Simulation summary

crystal  system  method  remark  stable charge state at the VBM of amorphous ZrO2 [e]  equilibrium charge state at E_F = E_C in a-ZrO2 [e]
O_i near the a-ZrO2/a-Al2O3 interface  site 0.2 Å deep on the a-Al2O3 side of interface 2, coordination 1 Al + 1 O + 2 Zr for q = 0, 2 Al + 1 Zr for q = -2  TASK  one site in one model; shallow levels aren't counted; the defect moves or rebonds away from this site; its depth differs with its charge  0.00  -2